Computed values

According to r2SCAN, MgTaN2 in I41/amd has a majority-minus-minority spin polarisation of the current of 0.00 %, an ωp,min over all directions of 2.83 eV, a plasma frequency maximized over polarization directions of 6.47 eV, a ρλ product of 12.8 10⁻¹⁶ Ω m², a resistivity times electron mean free path along the axis where the product is smallest of 9.5 10⁻¹⁶ Ω m² and a ρλ along the worst axis of 41.9 10⁻¹⁶ Ω m².
According to r²SCAN+rVV10, LiSb4Te7 in P3m1 has a majority-minus-minority spin polarisation of the current of 0.00 %, a root mean square Fermi velocity of 2.47 10⁵ m/s, an ωp,min over all directions of 1.07 eV, a ρλ product of 59.7 10⁻¹⁶ Ω m², a resistivity times electron mean free path along the axis where the product is smallest of 49.8 10⁻¹⁶ Ω m² and a ρλ along the worst axis of 98.5 10⁻¹⁶ Ω m².
At the r2SCAN level, CsCl-type osmium monosilicide shows a majority-minus-minority spin polarisation of the current of 0.00 %, an ωp,min over all directions of 6.18 eV, a plasma frequency maximized over polarization directions of 6.18 eV, a ρλ product of 16.3 10⁻¹⁶ Ω m², a resistivity times electron mean free path along the axis where the product is smallest of 16.3 10⁻¹⁶ Ω m² and a ρλ along the worst axis of 16.3 10⁻¹⁶ Ω m².
At the r2SCAN level, GeSbTe3 in R3m shows a majority-minus-minority spin polarisation of the current of 0.00 %, an ωp,min over all directions of 4.09 eV, a plasma frequency maximized over polarization directions of 4.77 eV, a ρλ product of 16.9 10⁻¹⁶ Ω m², a resistivity times electron mean free path along the axis where the product is smallest of 15.8 10⁻¹⁶ Ω m² and a ρλ along the worst axis of 19.6 10⁻¹⁶ Ω m².
According to r2SCAN, TaMo3 in Immm has a majority-minus-minority spin polarisation of the current of 0.00 %, an ωp,min over all directions of 6.55 eV, a plasma frequency maximized over polarization directions of 7.33 eV, a ρλ product of 9.0 10⁻¹⁶ Ω m², a resistivity times electron mean free path along the axis where the product is smallest of 8.2 10⁻¹⁶ Ω m² and a ρλ along the worst axis of 10.5 10⁻¹⁶ Ω m².
According to r²SCAN+rVV10, MgPt2Ge in Cmcm has a majority-minus-minority spin polarisation of the current of 0.00 %, a root mean square Fermi velocity of 8.32 10⁵ m/s, an ωp,min over all directions of 3.73 eV, a ρλ product of 16.8 10⁻¹⁶ Ω m², a resistivity times electron mean free path along the axis where the product is smallest of 11.8 10⁻¹⁶ Ω m² and a ρλ along the worst axis of 31.6 10⁻¹⁶ Ω m².
At the r2SCAN level, K5Sb2P2 in C2/m shows a majority-minus-minority spin polarisation of the current of 0.00 %, an ωp,min over all directions of 0.34 eV, a plasma frequency maximized over polarization directions of 1.91 eV, a ρλ product of 105.0 10⁻¹⁶ Ω m², a resistivity times electron mean free path along the axis where the product is smallest of 40.0 10⁻¹⁶ Ω m² and a root mean square Fermi velocity of 2.94 10⁵ m/s.
At the r2SCAN level, AlB in R3m shows a majority-minus-minority spin polarisation of the current of 0.00 %, an ωp,min over all directions of 7.98 eV, a plasma frequency maximized over polarization directions of 9.28 eV, a ρλ product of 9.6 10⁻¹⁶ Ω m², a resistivity times electron mean free path along the axis where the product is smallest of 8.0 10⁻¹⁶ Ω m² and a ρλ along the worst axis of 10.7 10⁻¹⁶ Ω m².